DFT results

r2SCAN meta-GGA gives BiZnTi₄ in No. 65 an incompressibility of 105 GPa. r2SCAN meta-GGA predicts that Ba2Zn in C2/m has a rigidity modulus of 5.5 GPa, a Young modulus of 14.3 GPa, a Poisson's coefficient ν of 0.30, a density of 4.08 g/cc, a bulk modulus of 12.0 GPa and a universal anisotropy index A^U of 0.86.